4H-carborundum in P63mc, tungsten atom occupying a carbon lattice site, 4H, neutral W_C(h), relaxed off-center, W_i–V_C-like by r2SCAN + T-matrix (remark: not checked against measurements) -> resonant phonon-scattering frequency 3.7 THz
cubic diamond (carbon), calcium on a lattice site, charge state -1, 1 unpaired electron by HSE06 (partly with r2SCAN force constants) + T-matrix (remark: not checked against measurements; leaves out scattering by the defect's spin or reorientation; from a small supercell, whose images affect the defect strongly) -> resonant phonon-scattering frequency 3.8 THz